We ran rev-vdW-DF2 on the formation of Al(N(CH3)2)Cl* and N(CH3)2* from Al(N(CH3)2)2Cl* on the Al3Ta(110) slab terminated by Al atoms (remark: this method puts whole depositions too far uphill) and found that its reaction energy with each species adsorbed separately is 0.39 eV.

We ran rev-vdW-DF2 on H migration at Cu(110) (toward the bulk) (1.8 × 10¹⁴ H atoms/cm², migration from the most favorable site no deeper than 2.15 Å to the most favorable one 2.15–4.3 Å deep) and found that its overall barrier height excluding zero-point energy is 0.40 eV, its ΔE_ZPE (transition state minus initial state) is 0.05 eV and its pre-exponential factor at 300 °C is 7e+12 s⁻¹.